With r2SCAN, we obtain for a complex of a Si atom occupying an Y lattice site and a Si atom occupying an Y lattice site in cubic Y$_{2}$O$_{3}$ (charge +2, C1 symmetry, local vibrational mode: the 4th highest of 8) an angle of the motion from a ⟨100⟩ direction (for one of the defect's two Si) of 24 degrees.